First-principles data

Within r²SCAN, the (010) facet of V$_3$InHg$_2$Ag$_2$O$_{12}$ (#9) is found to have a valence band maximum below the vacuum level of 6.60 eV.
Within BEEF-vdW, Na$_3$O$_2$H (#62) (compare: mixture) is found to have an E$_f$ (BEEF-vdW) of -1.275 eV atom⁻¹, a BEEF-vdW ensemble spread in E$_{form}$ of 0.193 eV atom⁻¹, an uncertainty in the energy above the competing-phase mixture of 11 meV atom⁻¹ and a proportion of ensemble members predicting it to be more stable than the competing-phase mixture of 1 %.
magnesium gallium sulfide (Mg$_{11}$Ga$_{18}$S$_{36}$) (#1) was studied in r²SCAN, where its crystallographic density D$_x$ equals 2.93 g cm⁻³, its E$_{hull}$ (compound itself excluded from the hull) equals 52 meV atom⁻¹ and its cohesive energy (E$_{coh}$) equals 3.78 eV atom⁻¹.
Within r²SCAN, calcium yttrium oxide (Ca$_6$Y$_2$O$_9$) (#162) is found to have an atomic volume of 14.5 A^3/atom.
Within r2SCAN+rVV10, sodium zinc gallium sulfide (NaZn$_3$GaS$_5$) (#198) is found to have a shear modulus μ of 30 GPa and a modulus of elasticity in tension of 76 GPa.
InOF (P21/c) was studied in r2SCAN+rVV10, where its crystallographic density D$_x$ equals 6.16 g cm⁻³ and its cohesive energy (E$_{coh}$) equals 4.37 eV atom⁻¹. In experiments on InOF (Fddd), the density is 6.6 g/cm³.
Within r2SCAN+rVV10, the (0001) facet of lanthanum indium sulfide (LaInS$_2$) (#194) is found to have an E$_{surf}$ of 0.21 J m-2.
The (100) surface of YCu2ScS4 (P2/m) was studied in r²SCAN, where its valence band maximum below the vacuum level equals 5.22 eV.
Within r²SCAN, the point defect He$_{\mathrm{i}}$ in Ni$_3$SiP$_{12}$ (#148) is found to have a binding energy of a single interstitial He atom of -0.14 eV, a change in cell volume induced by one extra helium atom of 1.0 Å^3 and a change in total magnetic moment of the cell on adding one He atom of 0.00 Bohr magnetons.
Nb$_3$Ir$_5$ intermetallic (#38) was studied in r²SCAN, where its formation enthalpy equals -0.58 eV atom⁻¹.
potassium dimolybdate (#64) was studied in r²SCAN, where its crystallographic density D$_x$ equals 3.36 g cm⁻³, its E$_{hull}$ (compound itself excluded from the hull) equals 12 meV atom⁻¹ and its cohesive energy (E$_{coh}$) equals 5.22 eV atom⁻¹.
Within r²SCAN, zirconium nickel silicide (ZrNi$_2$Si$_2$) (#139) is found to have a crystallographic density D$_x$ of 6.48 g cm⁻³, an E$_{hull}$ (compound itself excluded from the hull) of -43 meV atom⁻¹, a cohesive energy (E$_{coh}$) of 5.70 eV atom⁻¹ and a DOS(E$_F$) of 0.51 per eV per atom.
The (0001) facet of nickel copper oxide (Ni$_{10}$Cu$_8$O) (#164) (slab: large) was studied in RPBE, where its energy of oxygen adsorption with the revised Perdew–Burke–Ernzerhof (RPBE) functional equals 2.23 eV, its adsorption energy of OH calculated with the RPBE functional equals 1.13 eV and its energy of adsorption of O minus that of OH using the Hammer–Hansen–Nørskov revised PBE (RPBE) functional equals 1.10 eV.
Within r²SCAN, sodium gold oxide (Na$_5$AuO$_3$) (#72) is found to have a computed E$_g$ of 2.40 eV.
Within r2SCAN+rVV10, titanium nitride (Ti$_{16}$N$_{17}$) (#187) is found to have a bulk modulus K of 297 GPa.
The (011) facet of Al$_2$CuPN$_4$ (#62) was studied in r²SCAN, where its E$_{surf}$ equals 1.89 J m-2.